Calculated properties

Formula; Space group; Case; Theory; Remark; Result
PdAu2CuIn2; P3m1, #156; -; RPA@r2SCAN; doubtful: it includes the strain energy of another functional's geometry; formation energy -0.24 eV per atom
Cu2B2SSe3; C2, #5; C2 order with 42% unlike pairs; DFT (r2SCAN); -; theoretical bandgap 1.72 eV
SiTe2; I4/mcm; -; r2SCAN+D3(BJ); doubtful: the gap is so narrow that the bands may be inverted; m_h* (harmonic average over directions) 1.030 mₑ
PtZn7Ni; Fmm2; on the lattice of PtZn7Ag; HSEsol; -; theoretical bandgap 0.00 eV
SnSi5C6; R3; -2% uniaxial strain along [0001]; DFT (r2SCAN); -; m_e* 0.38 mₑ
AgCu2AsSe4; I-42m, #121; -; SG4; -; DOS within ~0.2 eV of E_F 0.171 states/eV per atom
Sr2PtGe; R3m, #160; -; DFT-PBEsol; -; "DOS within ~0.2 eV of E_F 0.687 states/eV per atom; G_VRH 10.51 GPa; Young's modulus (Voigt–Reuss–Hill average) 27.70 GPa; stiffness matrix element C11 76.26 GPa; stiffness matrix element C12 31.42 GPa; stiffness matrix element C13 8.03 GPa"
As4Se2S3; C2/c, #15; -; revPBE0; doubtful; extinction coefficient at 589 nm 0.000
LaPtAl2; Cmcm, #63; -; DFT-PBEsol; -; theoretical bandgap 0.00 eV
CdTiN2; I-42d, #122; -; DFT (r2SCAN); -; "stiffness matrix element C13 130.5 GPa; stiffness matrix element C33 180.7 GPa; stiffness matrix element C44 67.95 GPa; isotropic Poisson ratio (VRH) 0.352; v_L (polycrystal) 6.218 km s⁻¹; polycrystalline shear wave velocity 2.970 km s⁻¹"
WRu2Ga; P4/mmm, #123; -; MACE-MPA-0 (machine-learned potential); -; frequency of the lowest Γ-point optical mode (negative values denote imaginary frequencies) 91.26 cm^-1
Na2AgTl3S6; C2/m, #12; -; PBEsol+D3(BJ); -; theoretical bandgap 0.22 eV